{"compound": "chalcopyrite ZnSiP2", "space_group": "I-42d, no. 122", "method": "time-dependent LDA", "main EELS peak energy (TDDFT) [eV]": 17.7}
{"compound": "Re3B4C", "space_group": "P-6m2", "method": "time-dependent LDA", "main EELS peak energy (TDDFT) [eV]": 28.6}
{"compound": "Nb2CP MAX phase", "method": "time-dependent LDA", "main EELS peak energy (TDDFT) [eV]": 22.4}
{"compound": "IrPtB", "space_group": "P-3m1", "method": "time-dependent LDA", "main EELS peak energy (TDDFT) [eV]": 31.4}